First-principles data

Pd on Al's site in MgAl2O4 spinel (Fd-3m) was studied in DFT-HSE06, where its distance from the Pd atom to its nearest neighbour, O (charge -2) equals 2.19 Å, its displacement of the Pd atom from the lattice site (charge -2) equals 0.00 Å, its distance from the Pd atom to its nearest neighbour, O (charge -3) equals 2.10 Å and its displacement of the Pd atom from the lattice site (charge -3) equals 0.89 Å.